First-principles data

* CH3C(CH2)CH3 transfer from adsorbed Ta(CH3C(CH2)CH3)(CH3)3Cl to the Al-terminated Al3Ta(110) surface to leave adsorbed Ta(CH3)3Cl: harmonic transition-state theory on r2SCAN+rVV10//rev-vdW-DF2 (remark: the same calculation in rev-vdW-DF2 missed its lab check on barriers) log10(k_f/s⁻¹) at 200 °C 9.5, log10(k_f/s⁻¹) at 300 °C 10.2, log10(k_f/s⁻¹) at 400 °C 10.7, log₁₀(k_−1/s⁻¹), reverse step, per site with θ = 1 for each reacting adsorbate, T = 300 °C -2.5
* the reaction Ru(dmpd)2* + H* → Ru(dmpd)* + Hdmpd* on Ru(0001) precovered with 5.0 H per nm², 1.59 nm² cell, Hdmpd: 2,4-dimethyl-1,3-pentadiene, dmpd: 2,4-dimethylpentadienyl: harmonic transition-state theory on optB88-vdW//rev-vdW-DF2 (remark: the same calculation in rev-vdW-DF2 missed its lab check on clean surfaces' barriers; the search may have missed a lower arrangement of the layer; the barrier may be too low, as DFT didn't follow the whole path; DFT didn't follow the whole path; may be too fast, as any rise to the separated fragments isn't counted) base-10 logarithm of the per-site forward rate constant in s⁻¹ at 200 °C and unit coverages 3.6, base-10 logarithm of the per-site forward rate constant in s⁻¹ at 300 °C and unit coverages 5.3, base-10 logarithm of the per-site forward rate constant in s⁻¹ at 400 °C and unit coverages 6.6
* reaction Rh(C2H4)2(Cp)* → Rh(cyclo[CCHCHCHCH])(C2H4)2* + H* on Rh(111) precovered with 1.9 (Cp) per nm², 1.57 nm² cell: harmonic transition-state theory on optB88-vdW//rev-vdW-DF2 (remark: the same calculation in rev-vdW-DF2 missed its lab check on clean surfaces' barriers; may be too fast, as any rise to the separated fragments isn't counted) log10(k_f/s⁻¹) at 200 °C 9.4, log10(k_f/s⁻¹) at 300 °C 10.0, log10(k_f/s⁻¹) at 400 °C 10.5
* reaction Co(tmeda)* → Co* + tmeda* on Si-terminated CoSi2(111), tmeda: tetramethylethylenediamine: harmonic transition-state theory on optB88-vdW//rev-vdW-DF2 (remark: the same calculation in rev-vdW-DF2 missed its lab check on barriers) log10(k_f/s⁻¹) at 200 °C 6.7, log10(k_f/s⁻¹) at 300 °C 7.8, log10(k_f/s⁻¹) at 400 °C 8.6, log₁₀(k_−1/s⁻¹), reverse step, per site with θ = 1 for each reacting adsorbate, T = 300 °C 9.5
* COOH* → CO2* + H* on Ir(111): harmonic transition-state theory on r2SCAN+rVV10//rev-vdW-DF2 (remark: the same calculation in rev-vdW-DF2 missed its lab check on barriers) log10(k_f/s⁻¹) at 200 °C 3.1, log10(k_f/s⁻¹) at 300 °C 4.8, log10(k_f/s⁻¹) at 400 °C 6.0, log₁₀(k_−1/s⁻¹), reverse step, per site with θ = 1 for each reacting adsorbate, T = 300 °C 4.5
* the reaction AlH(N(CH3)3)* → AlH* + N(CH3)3* on W(110): harmonic transition-state theory on optB88-vdW//rev-vdW-DF2 (remark: the same calculation in rev-vdW-DF2 missed its lab check on barriers) log10(k_f/s⁻¹) at 200 °C 2.1, log10(k_f/s⁻¹) at 300 °C 4.1, log10(k_f/s⁻¹) at 400 °C 5.4, log₁₀(k_−1/s⁻¹), reverse step, per site with θ = 1 for each reacting adsorbate, T = 300 °C 7.8
* CFO* → CF* + O* on Co(0001): harmonic transition-state theory on rev-vdW-DF2 (remark: this method missed its lab check on barriers) log10(k_f/s⁻¹) at 200 °C 3.1, log10(k_f/s⁻¹) at 300 °C 4.7, log10(k_f/s⁻¹) at 400 °C 5.9, log₁₀(k_−1/s⁻¹), reverse step, per site with θ = 1 for each reacting adsorbate, T = 300 °C 0.0
* loss of one I atom from adsorbed CoI2 to the Al/Co-terminated CoAl(110) surface, leaving CoI* and I*: harmonic transition-state theory on rev-vdW-DF2 (remark: this method missed its lab check on barriers) log10(k_f/s⁻¹) at 200 °C 8.2, log10(k_f/s⁻¹) at 300 °C 9.0, log10(k_f/s⁻¹) at 400 °C 9.5
* reaction Mo(cyclo[C(CHCH3)CHCHCHCHCH])(PhEt)* → Mo(PhEt)* + cyclo[C(CHCH3)CHCHCHCHCH]* on Mo(321), PhEt: ethylbenzene: harmonic transition-state theory on optB88-vdW//rev-vdW-DF2 (remark: the same calculation in rev-vdW-DF2 missed its lab check on barriers; close to its periodic image, so may depend on the cell's size; only an estimate, as no saddle converged) log10(k_f/s⁻¹) at 200 °C -5.3, log10(k_f/s⁻¹) at 300 °C -1.9, log10(k_f/s⁻¹) at 400 °C 0.4
* surface reaction Al(CH3)3Br* → Al(CH3)3* + Br* on the Al-terminated γ-TiAl(110) surface: harmonic transition-state theory on r2SCAN+rVV10//rev-vdW-DF2 (remark: the same calculation in rev-vdW-DF2 missed its lab check on barriers; only an estimate, as no saddle converged; the slab's lower magnetic state isn't used) log10(k_f/s⁻¹) at 200 °C 8.4, log10(k_f/s⁻¹) at 300 °C 9.2, log10(k_f/s⁻¹) at 400 °C 9.8, log₁₀(k_−1/s⁻¹), reverse step, per site with θ = 1 for each reacting adsorbate, T = 300 °C 6.1
* NH2(ads) → NH(ads) + H(ads) on ε-TaN(10-11) (N termination): harmonic transition-state theory on rev-vdW-DF2 (remark: this method missed its lab check on barriers) log10(k_f/s⁻¹) at 200 °C 4.3, log10(k_f/s⁻¹) at 300 °C 5.8, log10(k_f/s⁻¹) at 400 °C 6.9, log₁₀(k_−1/s⁻¹), reverse step, per site with θ = 1 for each reacting adsorbate, T = 300 °C -1.0
* dissociation of adsorbed Si2Cl6 into SiCl2SiCl3* and Cl* on Si-terminated t-MoSi2(112) (tetragonal): harmonic transition-state theory on optB88-vdW//rev-vdW-DF2 (remark: the same calculation in rev-vdW-DF2 missed its lab check on barriers; the saddle is mainly another motion than the bond's breaking) log10(k_f/s⁻¹) at 200 °C 8.9, log10(k_f/s⁻¹) at 300 °C 9.5, log10(k_f/s⁻¹) at 400 °C 9.9, log₁₀(k_−1/s⁻¹), reverse step, per site with θ = 1 for each reacting adsorbate, T = 300 °C -4.1, reactive sticking coefficient at 300 °C (log10) -1.5
* reaction Ni(tmeda)* → Ni* + tmeda* on Al/Ni-terminated NiAl(110), tmeda: tetramethylethylenediamine: harmonic transition-state theory on RPBE//rev-vdW-DF2 (remark: DFT didn't follow the whole path) log10(k_f/s⁻¹) at 200 °C 1.3, log10(k_f/s⁻¹) at 300 °C 3.3, log10(k_f/s⁻¹) at 400 °C 4.7, log₁₀(k_−1/s⁻¹), reverse step, per site with θ = 1 for each reacting adsorbate, T = 300 °C 11.1
* CH3NH2(a) → CH3(a) + NH2(a) on the copper (111) surface: harmonic transition-state theory on rev-vdW-DF2 (remark: this method missed its lab check on barriers) log10(k_f/s⁻¹) at 200 °C -9.4, log10(k_f/s⁻¹) at 300 °C -5.4, log10(k_f/s⁻¹) at 400 °C -2.5, log₁₀(k_−1/s⁻¹), reverse step, per site with θ = 1 for each reacting adsorbate, T = 300 °C -0.3, reactive sticking coefficient at 300 °C (log10) -15.0
* the reaction SiBr2I2* → SiBr2I* + I* on Si-terminated NbSi2(10-12): harmonic transition-state theory on rev-vdW-DF2 (remark: this method missed its lab check on barriers) log10(k_f/s⁻¹) at 200 °C 12.8, log10(k_f/s⁻¹) at 300 °C 12.7, log10(k_f/s⁻¹) at 400 °C 12.7, log₁₀(k_−1/s⁻¹), reverse step, per site with θ = 1 for each reacting adsorbate, T = 300 °C -2.1, reactive sticking coefficient at 300 °C (log10) 0.0
* SiCl2F* → SiClF* + Cl* on the Si-terminated C54-TiSi2(111) surface: harmonic transition-state theory on rev-vdW-DF2 (remark: this method missed its lab check on barriers; the saddle has no imaginary mode on a rigid slab) log10(k_f/s⁻¹) at 200 °C 10.3, log10(k_f/s⁻¹) at 300 °C 10.8, log10(k_f/s⁻¹) at 400 °C 11.1, log₁₀(k_−1/s⁻¹), reverse step, per site with θ = 1 for each reacting adsorbate, T = 300 °C 11.6
* reaction cyclo[CH(SiCl)CHCHCHCH]* → cyclo[CH(Si)CHCHCHCH]* + Cl* on Ni/Si-terminated NiSi(010) (axes b < a < c): harmonic transition-state theory on optB88-vdW//rev-vdW-DF2 (remark: the same calculation in rev-vdW-DF2 missed its lab check on barriers) log10(k_f/s⁻¹) at 200 °C 7.8, log10(k_f/s⁻¹) at 300 °C 8.6, log10(k_f/s⁻¹) at 400 °C 9.2
* the reaction Ti(NH)Br* → Ti(NH)* + Br* on N/Ti-terminated TiN(100): harmonic transition-state theory on optB88-vdW//rev-vdW-DF2 (remark: the same calculation in rev-vdW-DF2 missed its lab check on barriers) log10(k_f/s⁻¹) at 200 °C -0.9, log10(k_f/s⁻¹) at 300 °C 1.5, log10(k_f/s⁻¹) at 400 °C 3.2, log₁₀(k_−1/s⁻¹), reverse step, per site with θ = 1 for each reacting adsorbate, T = 300 °C 12.8
* reaction Hf(N(CH3)2)2(NH3)* → Hf(N(CH3)2)(NH3)* + N(CH3)2* on Hf/N-terminated HfN(100): harmonic transition-state theory on RPBE//rev-vdW-DF2 (remark: the program warned about an electronic state) log10(k_f/s⁻¹) at 200 °C -0.4, log10(k_f/s⁻¹) at 300 °C 2.0, log10(k_f/s⁻¹) at 400 °C 3.7
* the reaction AlHCl2* → AlCl2* + H* on Al-terminated RuAl(100): harmonic transition-state theory on optB88-vdW//rev-vdW-DF2 (remark: the same calculation in rev-vdW-DF2 missed its lab check on barriers) log10(k_f/s⁻¹) at 200 °C 2.6, log10(k_f/s⁻¹) at 300 °C 4.6, log10(k_f/s⁻¹) at 400 °C 6.0, log₁₀(k_−1/s⁻¹), reverse step, per site with θ = 1 for each reacting adsorbate, T = 300 °C 10.9, reactive sticking coefficient at 300 °C (log10) 0.0
* CHCHC* → C2H2* + C* on the Mo/N-terminated β-Mo2N(001) surface: harmonic transition-state theory on RPBE//rev-vdW-DF2 (remark: the surface itself rearranges) log10(k_f/s⁻¹) at 200 °C 6.1, log10(k_f/s⁻¹) at 300 °C 7.2, log10(k_f/s⁻¹) at 400 °C 8.1, log₁₀(k_−1/s⁻¹), reverse step, per site with θ = 1 for each reacting adsorbate, T = 300 °C -0.2
* the reaction Pt(CH3)2(Cp)* → Pt(CH3)2* + (Cp)* on Si-terminated PtSi(011) (axes b < a < c): harmonic transition-state theory on rev-vdW-DF2 (remark: this method missed its lab check on barriers; the barrier may be far too high, as the path may not begin at the reactant's lowest pose) log10(k_f/s⁻¹) at 200 °C 10.5, log10(k_f/s⁻¹) at 300 °C 11.1, log10(k_f/s⁻¹) at 400 °C 11.5
* *CH2CC + *O → *CHCC + *OH on Ni(111): harmonic transition-state theory on rev-vdW-DF2 (remark: this method missed its lab check on barriers) base-10 logarithm of the per-site forward rate constant in s⁻¹ at 200 °C and unit coverages 0.3, base-10 logarithm of the per-site forward rate constant in s⁻¹ at 300 °C and unit coverages 2.5, base-10 logarithm of the per-site forward rate constant in s⁻¹ at 400 °C and unit coverages 4.1, log₁₀(k_−1/s⁻¹), reverse step, per site with θ = 1 for each reacting adsorbate, T = 300 °C 5.7